DFT results

crystal; space group; expt.; functional; remark; result
NaZn2(BO3)Cl2; R32; -; r2SCAN+rVV10; -; volume 19.0 Å³/atom
NiLa₂BaO₅; #71; -; r2SCAN+U; -; "largest atomic moment 1.63 μB; magnetisation 0.00 T; lead of parallel spins over the best other order -51 meV per magnetic atom"
CsB₂AsO₆; #46; -; HSE06; -; calculated band gap 3.79 eV
SbBO₃; #7; -; r2SCAN+D4; -; net magnetic moment 0.00 μB/atom
BaHgSe2; Pnnm; -; r2SCAN+rVV10; -; formation energy -1.31 eV/atom
Tl₃AuBa; #107; -; PBE; -; volume 31.7 Å³/atom
TlRbH₂; #63; -; r2SCAN; -; net magnetic moment 0.00 μB/atom
LuMnPt; P-62m; -; r2SCAN; -; volume 19.3 Å³/atom
kesterite ZnCu₂SiTe₄; -; -; r2SCANh; -; net magnetic moment 0.00 μB/atom
Al₃BO₆; #4; -; r2SCAN; -; formation energy -3.11 eV/atom
RbOH; #36; -; HSE06; -; volume 16.3 Å³/atom
FeSc₆Sb₂; #189; -; PBE; -; net magnetic moment 0.00 μB/atom
PbCdRh; #62; -; r2SCAN; -; net magnetic moment 0.00 μB/atom
LaF₃; #176; LaF3 (P-3c1): formation enthalpy -1700 kJ/mol, or -4.405 eV/atom; r2SCAN; -; formation energy -4.46 eV/atom
LiI; P63mc; LiI (Fm-3m): density 4.061 g/cm³ (single crystal, 298 K), cohesive energy 128 kcal/mol (six-coordinate structure); PBE; -; "density 3.33 g/cm³; cohesive energy 2.70 eV/atom"
TmGaO3; P63/mmc; -; HSE06; 4f levels left out; calculated least direct gap 4.85 eV
SnNiMg; #216; -; r2SCAN; -; bulk modulus 87 GPa
Cs2MgF4; I4/mmm; -; r2SCAN+rVV10; -; net magnetic moment 0.00 μB/atom
LaFe2Si2O8; P1; -; r2SCAN+U; -; formation energy -2.73 eV/atom
AlMnFe₂; #139; -; r2SCAN; -; formation energy -0.10 eV/atom
rutile MnF₂; #136; density 3.93 g/cm³ (tetragonal); r2SCAN+U; -; "density 3.89 g/cm³; energy above competing phases -333 meV/atom"
Li₂I₂O₈; #1; -; PBEsol; -; calculated least direct gap 1.59 eV
FeNi₃BaO₈; #12; -; r2SCAN+U; -; net magnetic moment 0.00 μB/atom
CuScP2Se6; R3; -; rVV10; -; net magnetic moment 0.00 μB/atom